We ran r2SCAN+rVV10 on the reaction MoCl5 → MoCl4* + Cl* at a full inhibitor layer of 1,2-ethanedithiol (bound by ethanedithiol → C2H5S2* + ½ H2; 3.4 per nm²) on clean TiN(100) surface (1.78 nm² supercell) (remark: other bonds change too; the inhibitors move aside, over an unknown barrier; the reference layer relaxed to a lower form) and found that its Bader charge of the reacting Ti atom at the transition state is 1.97 e, its Bader charge of the reacting Mo atom at the transition state is 1.70 e and its Bader charge of the reacting Cl atom at the transition state is -0.65 e.